Simulation summary

crystal, space group, case, functional, remark, result, experiment
MoPt2-type WPt2, -, "substitutional Ir on the Pt site, on 1 of 18 sublattice sites", r2SCAN-L, -, density of states within about 0.4 eV of the Fermi level 0.521 states/eV per atom, -
CaTi2O4-type magnesium aluminate, -, "substitutional P on the O site (next to 2 Al and 2 Mg), on 1 of 40 sublattice sites", DFT (r2SCAN), -, substitution energy 9.98 eV, -
Pt5PbSi, No. 123, "substitutional Al on the Si site, on 1 of 4 sublattice sites", DFT-PBEsol, -, density of states within about 0.4 eV of the Fermi level 0.310 states/eV per atom, -
In3Ga4PAs6, P1, "neutral Ga-on-In antisite (next to 3 As and 1 P), 28-atom cell, from the pure elements", r2SCAN+rVV10, -, defect formation energy -0.19 eV, -
WSSe, -, sheet, hybrid DFT (HSE06), -, electron affinity 3.67 eV, -
BaTeI, Immm, "(010) surface, 16.2 Å film", EV93, -, ionization energy 4.48 eV, -
In3Ga2As2Sb3(100) slab, No. 119, d_slab = 8.7 Å, DFT (r2SCAN), -, ionization energy 4.70 eV, -
CaGa2As2O7, R32, "neutral O interstitial, 36-atom cell", DFT (r2SCAN), -, largest shift of a host atom 0.336 Å, -
MoAl3Cu2, No. 44, -, hybrid DFT (HSE06), -, energy of formation -0.22 eV/atom, -
MgCdHgS3(010) slab, No. 44, d_slab = 6.2 Å, hybrid DFT (HSE06), -, surface energy 0.43 J/m2, -
GaAl3BAs5(010) slab, No. 44, d_slab = 7.7 Å, rMS-RPBEl, -, electron affinity 4.27 eV, -
Mo2CrIr5, No. 38, "neutral interstitial C, pure-element reservoirs, 32-atom supercell", MS0, doubtful: it includes the strain energy of another functional's geometry, defect formation energy 1.94 eV, -
Y6SbTe3S2, C2/m, "(010) surface, 18.5 Å film", HISS, -, work function 2.83 eV, -
alpha-quartz silica, -, "neutral interstitial Cu, 27-site supercell", DFT-PBEsol, -, net spin moment of the cell 1 μB; largest spin moment on one atom 0.238 μB, -
gamma-manganese dioxide(001) slab, No. 12, d_slab = 10.5 Å, r2SCAN+rVV10, not the ground state, ionization energy 7.34 eV, -
ThFe2Si2(100) slab, No. 139, d_slab = 8.0 Å, DFT-PBEsol, -, density of states within about 0.2 eV of the Fermi level 1.038 states/eV per atom, -
Au2AlGaGe2Se8, No. 5, -, SCAN0, -, calculated band gap 2.54 eV, -
Cd5ZnS2Se4, No. 157, -, r2SCAN-L, -, calculated band gap 1.16 eV, -
YZnIn2, No. 123, "substitutional Sc on the Y site, on 1 of 8 sublattice sites", DFT (r2SCAN), -, substitution energy 0.36 eV, -
chalcopyrite ZnSnAs2, I-42d, -, DFT-PBEsol, -, shear modulus (Hill average) 31.97 GPa; Young's modulus (Hill average) 81.67 GPa; elastic constant C11 88.60 GPa; elastic constant C12 47.43 GPa; elastic constant C13 46.78 GPa; elastic constant C33 90.81 GPa, Young's modulus = 98 GPa
Ca2AgIn5, No. 139, "neutral Ca monovacancy, 32-site supercell", hybrid DFT (HSE06), -, density of states within about 0.4 eV of the Fermi level 0.415 states/eV per atom, -
palladium tetrafluoride, No. 43, -, DFT (r2SCAN), -, calculated band gap 1.31 eV, -
SrHfIr2Al, I-4m2, -, DFT (r2SCAN), -, volume 20.8 Å³/atom, -
KNa2CrO4(100) slab, No. 121, d_slab = 8.6 Å, r2SCAN+rVV10, -, largest spin moment on one atom 0.899 μB, -